{"compound": "gaseous BMe3(SMe2)⁻", "system": "doublet, in loosely held pieces, anion of: (dimethyl sulfide)trimethylboron", "method": "ωB97X-D3(BJ)", "remark": "the ion is at best metastable", "ZPVE [eV]": 5.026}
{"compound": "gaseous Se(NEt2)(OH)", "system": "name: (diethylamido)(hydroxo)selenium", "method": "ωB97X-D3(BJ)", "ZPVE [eV]": 4.208}
{"compound": "gaseous SeMe(OtBu)", "system": "name: (tert-butoxo)(methyl)selenium", "method": "ωB97X-D3(BJ)", "ZPVE [eV]": 4.472}
{"compound": "gaseous MoCl(NCMe)2⁺", "system": "quintet, rearranged, cation of: bis(acetonitrile)chloromolybdenum", "method": "ωB97X-D3(BJ)", "ZPVE [eV]": 2.596}
{"compound": "gaseous VCl3(OtBu)⁺", "system": "singlet, cation of: (tert-butoxo)trichlorovanadium", "method": "ωB97X-D3(BJ)", "ZPVE [eV]": 3.570}
{"compound": "gaseous AlMe2(NC4H8)⁺", "system": "doublet, cation of: dimethyl(pyrrolidino)aluminium", "method": "ωB97X-D3(BJ)", "ZPVE [eV]": 5.184}
{"compound": "gaseous SiCl2(PMe3)⁻", "system": "doublet, in loosely held pieces, anion of: dichloro(trimethylphosphine)silicon", "method": "ωB97X-D3(BJ)", "ZPVE [eV]": 3.168}
{"compound": "gaseous ZrCl3(dmae)⁺", "system": "doublet, rearranged, cation of: trichloro(2-dimethylaminoethoxo)zirconium", "method": "ωB97X-D3(BJ)", "ZPVE [eV]": 4.022}
{"compound": "gaseous Hf(vinyl)(NMe2)3", "system": "name: tris(dimethylamido)(vinyl)hafnium", "method": "ωB97X-D3(BJ)", "ZPVE [eV]": 7.802}
{"compound": "gaseous WO2(NEt2)2⁺", "system": "doublet, cation of: bis(diethylamido)dioxotungsten", "method": "ωB97X-D3(BJ)", "ZPVE [eV]": 7.790}
{"compound": "gaseous Mg(tBu)2⁻", "system": "doublet, anion of: bis(tert-butyl)magnesium", "method": "ωB97X-D3(BJ)", "ZPVE [eV]": 6.488}
{"compound": "gaseous Zr(NMe2)3(O2CH)", "system": "name: tris(dimethylamido)(formato)zirconium", "method": "ωB97X-D3(BJ)", "ZPVE [eV]": 7.343}
{"compound": "gaseous MgCl(NiPr2)", "system": "name: chloro(diisopropylamido)magnesium", "method": "ωB97X-D3(BJ)", "ZPVE [eV]": 5.334}
{"compound": "gaseous Y(NH2)(OEt)2⁺", "system": "doublet, cation of: amidodiethoxoyttrium", "method": "ωB97X-D3(BJ)", "ZPVE [eV]": 4.460}
{"compound": "gaseous SbMe2Ph⁺", "system": "doublet, cation of: dimethyl(phenyl)antimony", "method": "ωB97X-D3(BJ)", "ZPVE [eV]": 4.484}
{"compound": "gaseous VH(vinyl)3", "system": "name: hydridotrivinylvanadium", "method": "ωB97X-D3(BJ)", "ZPVE [eV]": 3.560}